{"formula": "CeTh3O8", "sg": "Pm-3m, No. 221", "xc": "the study of doping limits (r²SCAN, against HSE06's band edges)", "Fermi-level limit for hole doping, measured upward from the top of the valence band [eV]": 1.25, "depth of the n-type pinning level below the bottom of the conduction band [eV]": -0.77}
{"formula": "Nd2CdTe4", "sg": "Fd-3m, No. 227", "xc": "the study of doping limits (r²SCAN, against HSE06's band edges)", "Fermi-level limit for hole doping, measured upward from the top of the valence band [eV]": 0.26, "depth of the n-type pinning level below the bottom of the conduction band [eV]": -1.01}
{"formula": "Mg3MoN4", "sg": "Pmn2_1, No. 31", "xc": "the study of doping limits (r²SCAN, against HSE06's band edges)", "Fermi-level limit for hole doping, measured upward from the top of the valence band [eV]": 1.17, "depth of the n-type pinning level below the bottom of the conduction band [eV]": 0.00, "min(n-type doping limit below CBM, p-type doping limit above VBM) [eV]": 0.00}
{"formula": "Ru2ZrGe", "sg": "Fm-3m, No. 225", "xc": "the study of doping limits (r²SCAN, against HSE06's band edges)", "Fermi-level limit for hole doping, measured upward from the top of the valence band [eV]": -1.73, "depth of the n-type pinning level below the bottom of the conduction band [eV]": 0.43}
{"formula": "chalcopyrite zinc silicon phosphide", "sg": "I-42d, No. 122", "xc": "the study of doping limits (r²SCAN, against HSE06's band edges)", "Fermi-level limit for hole doping, measured upward from the top of the valence band [eV]": -0.06, "depth of the n-type pinning level below the bottom of the conduction band [eV]": -0.05, "larger of the n-type and p-type doping limits [eV]": -0.05}
{"formula": "epsilon-bismuth(III) oxide", "sg": "Pccn, No. 56", "xc": "the study of doping limits (r²SCAN, against HSE06's band edges)", "Fermi-level limit for hole doping, measured upward from the top of the valence band [eV]": 1.18}
{"formula": "In2Si4O9", "sg": "P63/m", "xc": "the study of doping limits (r²SCAN, against HSE06's band edges)", "Fermi-level limit for hole doping, measured upward from the top of the valence band [eV]": 1.56, "depth of the n-type pinning level below the bottom of the conduction band [eV]": 1.69}
{"formula": "SrAu2O4", "sg": "I41/a", "xc": "the study of doping limits (r²SCAN, against HSE06's band edges)", "Fermi-level limit for hole doping, measured upward from the top of the valence band [eV]": -0.89, "depth of the n-type pinning level below the bottom of the conduction band [eV]": -0.15}
{"formula": "SnS2", "sg": "R-3m", "xc": "the study of doping limits (r²SCAN+rVV10, against HSE06's band edges)", "Fermi-level limit for hole doping, measured upward from the top of the valence band [eV]": 1.22}
{"formula": "Cu3VSe2S2", "sg": "Cmm2, No. 35", "xc": "the study of doping limits (r²SCAN, against HSE06's band edges)", "Fermi-level limit for hole doping, measured upward from the top of the valence band [eV]": -0.60, "depth of the n-type pinning level below the bottom of the conduction band [eV]": -0.01}
{"formula": "Ac2AlP3", "sg": "Pnma, No. 62", "xc": "the study of doping limits (r²SCAN, against HSE06's band edges)", "Fermi-level limit for hole doping, measured upward from the top of the valence band [eV]": 0.08, "depth of the n-type pinning level below the bottom of the conduction band [eV]": -1.38}
{"formula": "InGaTe2", "sg": "P-6m2, No. 187", "xc": "the study of doping limits (r²SCAN+rVV10, against HSE06's band edges)", "Fermi-level limit for hole doping, measured upward from the top of the valence band [eV]": -0.70}